WC run on Li8PbO6 (R-3, rhombohedral), uniaxially strained by +1.6% along [0001], zero transverse strain (remark: doubtful) finished: m_h* (harmonic average over directions) = 1.576 mₑ
r2SCANh run on ScBN2 (P3m1, trigonal) finished: computed minimum direct band gap = 3.164 eV
SevenNet-0+D3(BJ) (machine-learned potential) run on Ga4TeSeS2 (P3m1) finished: second-order elastic constant C44 = 7.21 GPa
LAK run on rock-salt TiN (Fm-3m, cubic) finished: N(E) within ~0.2 eV of E_F = 0.428 states/eV per atom, mean Fermi velocity ⟨v_F⟩ = 7.051 10⁵ m/s
HSE06 run on In2GaAl2P5 (R3m, rhombohedral) finished: computed bandgap = 2.00 eV
PBE+rVV10L run on NiGe (Pm-3m, cubic) (remark: without LO-TO splitting) finished: highest phonon wavenumber at q = 0 (without LO–TO splitting) = 143 1/cm
PBE0@PBE run on GeS, ultrathin sheet finished: ionization potential = 5.86 eV
PET-OMAD-S (machine-learned potential) run on Ti2VTa2C5 (R-3m, rhombohedral), (0001) plane strained biaxially by +3%, remaining dimensions unchanged finished: energy relative to the unstrained structure = 34.33 meV per atom, average in-plane stress (σ_xx + σ_yy)/2 (tensile > 0) = 17.22 GPa
PBE+D3(BJ) run on Sn3S2Se4 (C2/m, monoclinic), (100) plane strained biaxially by +1.5%, remaining dimensions unchanged finished: average nearest-neighbor distance = 2.661 angstrom, smallest first-neighbour distance of tin = 2.609 angstrom, longest Sn–neighbour distance in the first coordination sphere = 2.739 angstrom
PBEsol run on PbZn3Se2Te2 (Cm) finished: cell volume per atom = 27.6 A^3/atom
PBE+SOC run on MoCu (R-3m) finished: N(E) within ~0.2 eV of E_F = 0.731 states/eV per atom, mean Fermi velocity ⟨v_F⟩ = 5.764 10⁵ m/s
r2SCAN run on Be2ZnF6 (C222) finished: unit cell dimension a = 5.000 angstrom, cell length b = 9.362 angstrom, lattice parameter c = 5.712 angstrom, theoretical density = 2.452 g/cm3, average nearest-neighbor distance = 1.584 angstrom
r2SCAN run on LuMn4Al8 (I4/mmm, tetragonal) finished: N(E) within ~0.4 eV of E_F = 0.541 states/eV per atom
PBE run on RuRhCo8 (P3m1, trigonal), uniaxially strained by +2% along [11-20], zero transverse strain finished: N(E) within ~0.2 eV of E_F = 1.056 states/eV per atom, spin polarization around the Fermi energy = -38.98 %, highest spin moment of any atom = 1.757 μB, energy relative to the unstrained structure = 4.952 meV per atom, tension-positive uniaxial stress = 6.890 GPa
PBEsol run on Mg2CdZn3O6 (R3, rhombohedral), under uniaxial strain of -1.2% in the [0001] direction finished: energy relative to the unstrained structure = 0.508 meV per atom, tension-positive uniaxial stress = -1.161 GPa
LDA (VWN) run on ZrTaC2 (R-3m) finished: N(E) within ~0.2 eV of E_F = 0.286 states/eV per atom, mean Fermi velocity ⟨v_F⟩ = 7.181 10⁵ m/s